{"formula": "(100) NaFeAs surface", "sg": "P4/nmm", "case": "9.8 Å thick film", "xc": "r2SCAN", "remark": "doubtful", "density of states within about 0.2 eV of the Fermi level [states/eV per atom]": 0.786}
{"formula": "HfTa₂MoW₂C₆", "sg": "Pm", "xc": "PBEsol", "density [g/cm³]": 13.83, "mean distance to the nearest neighbour [Å]": 2.166, "lattice constant a [Å]": 5.402, "lattice constant b [Å]": 3.121, "lattice constant c [Å]": 7.664, "β of the conventional cell [°]": 90.38}
{"formula": "Al₄N₂SbP", "sg": "Pm", "xc": "MACE-MPA-0 (machine-learned potential)", "volume [Å³ per atom]": 16}
{"formula": "MgZnO2", "sg": "Cm", "case": "neutral O vacancy (next to 1 Mg and 3 Zn), under +3% of biaxial strain in the (11-20) plane, 32-atom cell", "xc": "PBEsol", "mean outward shift of the defect site's first shell of neighbours [Å]": 0.029, "largest shift of a host atom [Å]": 0.822}
{"formula": "ordered Na₀.₅Li₀.₅NbBr₆", "sg": "Pc", "case": "two-dimensional crystal, 1L", "xc": "HSE06@PBE", "ionization potential [eV]": 7.4}
{"formula": "(0001) Zr₂Ta₃ surface", "sg": "R-3m", "case": "14.6 Å thick film", "xc": "SevenNet-0 (machine-learned potential)", "surface energy [J/m²]": 1.8}
{"formula": "SnSiO4", "sg": "Cmmm", "case": "(010) surface, 12.9 Å film", "xc": "PBEsol", "theoretical band gap [eV]": 1.5}
{"formula": "(111) Ni₃Si surface", "sg": "Pm-3m", "case": "8.1 Å thick film", "xc": "PBEsol", "work function [eV]": 5.1}
{"formula": "(11-20) CuPt-ordered Ga₀.₅Al₀.₅As surface", "case": "6.1 Å thick film", "xc": "MS2", "remark": "doubtful: it includes the strain energy of another functional's geometry", "surface energy [J/m²]": 0.8}
{"formula": "ordered Ge₀.₂₅Si₀.₇₅", "sg": "R3m", "xc": "HSE06@PBE", "theoretical widest gap near the Fermi level [eV]": 1.113, "theoretical gap between filled and empty levels [eV]": 1.113}
{"formula": "(11-20) ordered AlP₀.₅As₀.₅ surface", "sg": "R3m", "case": "4.0 Å thick film", "xc": "PET-OMat-S (machine-learned potential)", "surface energy [J/m²]": 0.6}
{"formula": "TiSi₂O₆", "sg": "C2", "case": "fluorine at the oxygen position (site 3 of 3), 1/24 substitution", "xc": "HSE06", "theoretical widest gap near the Fermi level [eV]": 3.100, "theoretical gap between filled and empty levels [eV]": 2.647, "net spin moment of the cell [μB]": 1, "largest spin moment on one atom [μB]": 0.587}
{"formula": "(110) zinc-blende AlSb surface", "case": "11.0 Å thick film", "xc": "r2SCAN", "remark": "doubtful: it includes the strain energy of another functional's geometry", "surface energy [J/m²]": 0.7}
{"formula": "(010) ZrAs₂ surface", "sg": "Pnma", "case": "3.6 Å thick film", "xc": "LDA", "density of states within about 0.2 eV of the Fermi level [states/eV per atom]": 0.410}
{"formula": "InN", "sg": "F-43m", "case": "(110) surface, 16.1 Å film", "lab value": "bulk InN (zincblende, F-43m): band gap 0.61 eV (direct)", "xc": "TPSS", "theoretical band gap [eV]": 0.3}
{"formula": "Sn₅SiGe₆", "sg": "P31m", "xc": "r2SCAN", "longitudinal speed of sound in a polycrystal [km/s]": 4.526, "transverse speed of sound in a polycrystal [km/s]": 2.692, "elastic Debye temperature [K]": 294.6}
{"formula": "WSeS", "case": "sheet", "xc": "LDA", "highest zone-centre vibration of the computed cell [cm⁻¹]": 415.8}
{"formula": "KLaSiCO₆", "sg": "Pmn2₁", "xc": "PBE+D3(BJ)", "hole mass (harmonic mean over directions) [m_e]": 1.875}
{"formula": "(010) SnGeSb₂Te₅ surface", "sg": "Cm", "case": "6.1 Å thick film", "xc": "PBEsol", "electron affinity [eV]": 3.8}
{"formula": "(0001) ScCd₃ surface", "sg": "P6₃/mmc", "case": "4.8 Å thick film", "xc": "r2SCAN", "mean distance to the nearest neighbour [Å]": 2.969, "distance between the film's outermost nuclei [Å]": 2.893, "shortest distance between two atoms [Å]": 2.969}
{"formula": "ordered Na₀.₅Li₀.₅NbO₃", "sg": "R3", "case": "neutral lithium-site vacancy, 40-atom cell, chemical potentials of the pure elements", "xc": "PBEsol", "formation energy [eV]": 5.0}
{"formula": "(11-20) CoCuSi₄ surface", "sg": "R-3m", "case": "3.9 Å thick film", "xc": "PBE", "density of states within about 0.2 eV of the Fermi level [states/eV per atom]": 0.386}
{"formula": "CdZn3O4", "sg": "P3m1", "case": "N substituting for O (site 2 of 4), 1 in 16", "xc": "PBEsol", "lattice constant a [Å]": 3.288, "lattice constant c [Å]": 10.96, "mean distance from the doped site to its 4 nearest neighbours [Å]": 1.945, "change in volume per atom [%]": -0.223}
{"formula": "(110) B1 AlN surface", "case": "17.2 Å thick film", "lab value": "AlN (P63mc): ionisation energy 9.5 eV (air-exposed epitaxial film, unchanged after sputter and anneal, synchrotron ARUPS)", "xc": "PBEsol", "ionization potential [eV]": 4.6}